At the r²SCAN level, Sr₂(Se₂O₅)(SeO₃) (P1̄) shows an electrons per atom (filled shells, Se 4p) of 2.1, a band centre from the valence band top (filled shells, Se 4p) of -4.53 eV, an electrons per atom (filled shells, O 2p) of 5.0 and a band centre from the valence band top (filled shells, O 2p) of -2.33 eV. At the r²SCAN level, potassium sodalite (K₄Al₃Si₃O₁₂Cl) shows an electrons per atom (filled shells, O 2p) of 5.3, a band centre from the valence band top (filled shells, O 2p) of -2.25 eV, an electrons per atom (filled shells, Cl 3p) of 5.8 and a band centre from the valence band top (filled shells, Cl 3p) of -0.40 eV. At the r²SCAN level, LaScMgGa (F4̄3m) shows an electrons per atom (filled shells, La 5d) of 2.9, a band centre from the Fermi level (filled shells, La 5d) of -1.74 eV, an electrons per atom (filled shells, La 4f) of 0.2, a band centre from the Fermi level (filled shells, La 4f) of -0.88 eV, an electrons per atom (filled shells, Sc 3d) of 1.7 and a band centre from the Fermi level (filled shells, Sc 3d) of -1.09 eV. At the r²SCAN level, Mn₄Ni₁₅Zn (P4/mmm) shows an electrons per atom (filled shells, Mn 3d) of 5.7, a band centre from the Fermi level (filled shells, Mn 3d) of -2.50 eV, an electrons per atom (filled shells, Ni 3d) of 8.8, a band centre from the Fermi level (filled shells, Ni 3d) of -2.05 eV, an electrons per atom (filled shells, Zn 3d) of 10 and a band centre from the Fermi level (filled shells, Zn 3d) of -7.25 eV.